Computed values

transition-state theory on RPBE//r2SCAN+rVV10 gives the reaction O-Si(NCO)3* + NH3 → O-Si(NCO)2(NH2)* + HNCO (co-reactant's ligand exchange; following O-H* + Si(NCO)4 → O-Si(NCO)3* + HNCO; the grafted Si is bonded to one O of the surface) on (101) surface of α-cristobalite SiO2 with 4.9 Q³ silanols per nm² (calculated in a cell of 1.63 square nanometers) (remark: r2SCAN+rVV10 missed its lab check on barriers; other bonds change too; the reference surface relaxed to a lower form) a log10 of the rate of crossing the barrier in s⁻¹ (from the gas at 1 Torr, per free site, 100 °C) of -11.8, a log10 of the rate of crossing the barrier in s⁻¹ (from the gas at 1 Torr, per free site, 200 °C) of -9.0, a log10 of the rate of crossing the barrier in s⁻¹ (from the gas at 1 Torr, per free site, 300 °C) of -7.1 and a log10 of the rate of crossing the barrier in s⁻¹ (from the gas at 1 Torr, per free site, 400 °C) of -5.8. hybrid DFT (HSE06) predicts that S on Si's site with added H near the interface of pseudomorphic Si0.75Ge0.25 on Si(001) (d_int = 3.4 Å (in Si, from interface #1)) (remark: one site in one model; not checked against measurements) has a binding energy (positive if bound) relative to interstitial H 6.8 Å into the Si (Fermi level at the VBM of Si0.75Ge0.25) of 1.18 eV, a binding energy (positive if bound) relative to interstitial H 6.8 Å into the Si (Fermi level at mid-gap of Si0.75Ge0.25) of 1.87 eV and a binding energy (positive if bound) relative to interstitial H 6.8 Å into the Si (Fermi level at the CBM of Si0.75Ge0.25) of 1.41 eV. rev-vdW-DF2 gives a 5-atom Re cluster on bare wurtzite ZnO(10-10) (lowest form found, unreacted with the surface) (remark: the same calculation in r2SCAN+rVV10 missed its lab check; rests on an intact structure that is metastable against reacting with the surface) a binding energy per atom against isolated adatoms (positive if bound) of 3.47 eV, an energy to detach one atom as an isolated adatom of 4.27 eV, an energy per atom relative to the bulk metal of 2.73 eV, a binding energy per atom against free atoms (positive if bound) of 5.35 eV and an energy to split into adsorbed clusters of 3 and 2 atoms of 4.71 eV. DFT-PBEsol predicts that sulfur interstitial migration in cubic Sc2O3 (path: the lowest for long-range travel, charge +2) (remark: a rival form or path lies close; not checked against measurements) has a lowest principal value of the saddle's elastic dipole less the ground state's orientation average (positive if it expands the crystal) of -9.7 eV, a middle principal value of the saddle's elastic dipole less the ground state's orientation average (positive if it expands the crystal) of -6.7 eV and a highest principal value of the saddle's elastic dipole less the ground state's orientation average (positive if it expands the crystal) of 11.3 eV. LDA on r2SCAN+rVV10 geometries predicts that a shorted capacitor of polar (Pca21) Hf0.5Zr0.5O2 (001) between Nb-ended NbN(111) electrodes (8 cation planes thick, ordered alloy, rock-salt NbN strained to fit the film, abrupt single-domain model, polarization counted from cubic fluorite) (remark: the same calculation in HSE06 missed its lab check; an electrode reconstructed; a band edge may be pinned at the Fermi level; electrons in the film probably pin an interface's barrier) has an electron barrier (interface that the polarization points toward) of 0.33 eV. LAK on r2SCAN geometries gives a Zn atom (bonded to 5 O at 2.01 to 2.22 Å) in amorphous oxide of In and Zn in the atomic ratio 1:2 (pristine, quenched model 5) (remark: such values missed their lab check; a learned potential made the glass) a quadrupole coupling C_Q of ⁶⁷Zn of 24.8 MHz. hybrid DFT (HSE06) gives a carbon–chlorine defect pair (C_O–Cl_O) in m-ZrO2 (charge -2, spin 1/2, on the O site with 4 Zr at a mean 2.21 Å and the O site with 3 Zr at a mean 2.09 Å, about C1 symmetry, nucleus: C with 4 Zr at 2.13 to 2.21 Å, part of the defect, 4.83 Å from the atom with the most spin) an isotropic ¹³C hyperfine coupling a of -0.22 MHz, an axial ¹³C hyperfine coupling b (A∥ = a + 2b) of -0.08 MHz and a net spin on the atom (in its Voronoi cell) of 0.000 electrons. hybrid DFT (HSE06) gives V_O near the SiO2/4H-SiC interface, polar (0001) and (000-1) faces (5.2 Å into the amorphous SiO2 from interface 1, the Si face, (0001), of 4H-SiC against SiO2, total charge 0, reaction: Si-Si + a free H atom → Si• + H-Si, or a bridge of H) (remark: one path at one site in one model; the climb out of an intermediate well exceeds this barrier; more than one step, with one saddle converged; not checked against measurements) a forward barrier of 0.05 eV. HSE06-D3(BJ)//r2SCAN+rVV10 predicts that the etch step CHF3(g) → CF2 (near the surface, with no covalent bond to it) + F (on 1 Al) + H (on 1 O) (CHF3 breaking its C-F bond) on adsorbate-free amorphous Al2O3 (computational cell spanning 1.11 nm² in the surface plane) (remark: one patch of a glass that a learned potential made; other bonds change too) has a theoretical gap of the thin slab with its surface states (at the transition state) of 5.46 eV. G0W0@ωB97X-D3(BJ)//ωB97X-D3(BJ) predicts that gaseous BMe(OMe) (name: methoxo(methyl)boron) (remark: not checked against measurements) has a binding energy of occupied level 7 (counted from the highest, with levels of like energy grouped) of 14.3 eV, a binding energy of occupied level 8 (counted from the highest, with levels of like energy grouped) of 14.5 eV, a binding energy of occupied level 9 (counted from the highest, with levels of like energy grouped) of 16.2 eV, a binding energy of occupied level 10 (counted from the highest, with levels of like energy grouped) of 17.9 eV, a binding energy of occupied level 11 (counted from the highest, with levels of like energy grouped) of 22.6 eV and a binding energy of occupied level 12 (counted from the highest, with levels of like energy grouped) of 23.4 eV. HSE06 on r2SCAN geometries predicts that an O atom (bonded to 3 Ga; 2.74 Å from the defect) at interstitial H (charge -1; as H on metal; nearest metals Ga at 1.7 Å, Ga at 1.9 Å, Ga at 2.7 Å, Ga at 3.3 Å and Ga at 3.4 Å) in amorphous Ga-Zn oxide (Ga:Zn = 5:1) (remark: such values missed their lab check; a learned potential made the glass; usually not the lowest form at this charge) has a quadrupole coupling C_Q of ¹⁷O of 6.33 MHz. DD-r2SCAN predicts that a carbon–vacancy defect pair (C_N–V_Al) in wurtzite AlN (P63mc, no. 186) (spin magnetic moments of 1 and 0 μB in charge states -1 and -2, respectively) (remark: one charge is never the lowest (negative U); a lower electronic state was found; such values missed their lab check) has an emission width at 0 K (electron capture at charge -1) of 0.55 eV. HSE06-D3(BJ) on r2SCAN+rVV10 geometries gives the AbC AcB antiparallel stacking of bilayer CdI2-type PbCl2 (anion positions in capital letters, lowest atomic plane first) (remark: not checked against measurements) an electrostatic potential step (vacuum above minus below) of -100.5 mV. r2SCAN+rVV10 gives a near-interface Si dangling bond backed by three Si, Al2O3 on Si(001) (0.5 Å into the Si from interface 2, the lower (001) face of Si against Al2O3, total charge 0, reaction: Si-H + H2O → Si-OH + H2) (remark: one path at one site in one model; not checked against measurements) an energy of the transition state relative to the neutral passivated site alone and H2O in the gas of 1.16 eV and an energy of the final state relative to the neutral passivated site alone and H2O in the gas of -0.99 eV. ωB97X-D3(BJ) predicts that the saddle point for the gas-phase Ti(OH)3I + H2O → Ti(OH)4 + HI protonolysis reaction (on the singlet potential energy surface) has a H-I distance (forming bond) of 1.77 Å and a H-I Mayer bond order (forming bond) of 0.71. DD-r2SCAN gives an aluminum–zirconium defect pair (Al_La–Zr_La) in hexagonal La2O3 (P-3m1, no. 164) (global-minimum configuration found for each charge state) (remark: not checked against measurements) a lowest principal value of the elastic dipole (positive if it expands the crystal) (charge +1, Fermi level at the valence band top) of -23.9 eV, a middle principal value of the elastic dipole (positive if it expands the crystal) (charge +1, Fermi level at the valence band top) of -18.8 eV and a highest principal value of the elastic dipole (positive if it expands the crystal) (charge +1, Fermi level at the valence band top) of 0.3 eV. LAK ΔSCF on r2SCAN geometries gives the O atom (of those within 4 Å) whose 1s level changes most at an O vacancy holding one H (charge -1; with two electrons trapped on metals) in amorphous In-Zn oxide (In:Zn = 5:1) (remark: not checked against measurements; a learned potential made the glass; most sites may ionize in a larger cell; some sites aren't minima in HSE06; most sites are probably less stable than at charge +1) a scatter (1σ) of the core-level O 1s binding-energy shift (over 13 sites) of 0.32 eV. HSE06 on r2SCAN geometries gives a Ga atom (bonded to 5 O; 3.79 Å from the defect) at an O vacancy with one H 4.0 Å away (charge -1; as H on metal; the missing O was bonded to 2 Ga and 2 Zn; the metals nearest to the vacant site are Ga at 1.3 Å, Zn at 1.8 Å, Zn at 2.1 Å, Zn at 3.2 Å and Zn at 3.4 Å) in amorphous oxide of Ga and Zn in the atomic ratio 1:1 (remark: such values missed their lab check; a learned potential made the glass; metals trap two of the electrons) a quadrupole coupling C_Q of ⁷¹Ga of 21.7 MHz. LAK ΔSCF on r2SCAN geometries gives an Al atom (bonded to 8 Ti at 2.65 to 2.81 Å and 1 Y at 3.41 Å; bonded to the added Y; 0.3 Å into the electrode from the electrode's outer plane) at Y on Hf's site (2.9 Å into the monoclinic HfO2(001) from the electrode's outer plane) in a stack of monoclinic HfO2(001) between Ti3AlC(001) electrodes (remark: atoms' shifts narrowly missed their lab check; one small model of the interface; the stack's own moments are left out) a core-level Al 2p binding energy (from the Fermi level, calibrated to one measured line) of 71.48 eV. r2SCAN+rVV10 on rev-vdW-DF2 geometries gives an ordered monolayer of the carboxylic acid C12H24O2 (R-COOH → RCOO* + ½ H2, R = undecyl) on clean tantalum (110) surface (Γ = 5.21 molecules nm⁻², 2/cell) (remark: not checked against measurements) a work function of the uncoated surface of 5.00 eV. r2SCAN+rVV10//rev-vdW-DF2 predicts that the surface reaction SiCl4* → SiCl3* + Cl* on nickel-terminated δ-Ni2Si(100) (axes b < a < c) precovered with 13.4 silicon atoms/nm² (1.05 nm² of surface per periodic cell) (remark: the same calculation in rev-vdW-DF2 missed its lab check on clean surfaces' barriers; the saddle is mainly another motion than the bond's breaking) has an activation barrier from the adsorbed reactant of 0.56 eV and an energy of the transition state relative to the gas-phase reactant of 0.12 eV. r2SCAN on HSE06 geometries gives a gold–iron defect pair (Au_Si–Fe_i) in diamond cubic Si (q = +1, S = 1, approx. Cs point group) (remark: may be spin-contaminated) a net spin on all the Au atoms of -0.14 electrons, a net spin on all the Fe atoms of 2.52 electrons and a net spin on all the Si atoms of -0.38 electrons. r2SCAN on HSE06 geometries predicts that a calcium–lithium defect pair (Ca_Ga–Li_i) in wurtzite GaN (P63mc, no. 186) (charge +1, spin 1/2, about Cs symmetry, nucleus: Ca with 5 N at 2.17 to 2.88 Å and 1 Li at 2.47 Å, part of the defect, 2.17 Å from the atom with the most spin) has a quadrupole coupling eQVzz/h of ⁴³Ca of 0.92 MHz and a net spin on the atom (in its Voronoi cell) of 0.042 electrons. DFT (r2SCAN) gives an In atom (bonded to 5 O; to 6 O without the defect; 2.82 Å from the defect) at interstitial H (charge +1; as a hydroxyl; nearest metals Zn at 2.5 Å, In at 2.8 Å, In at 2.9 Å, In at 3.0 Å and In at 3.0 Å) in amorphous In-Ga-Zn oxide (In:Ga:Zn = 10:1:1) (remark: not checked against measurements; a learned potential made the glass; the structure isn't a minimum in HSE06; includes a lasting rearrangement of the glass; without the cell's charged background, about 0.2 eV higher per unit of positive charge; with the core hole its sign may differ) an initial-state In 1s binding-energy shift (relative to its element's mean in the defect-free film) of 0.11 eV and an initial-state In 1s binding-energy shift (relative to the same atom without the defect) of 0.17 eV.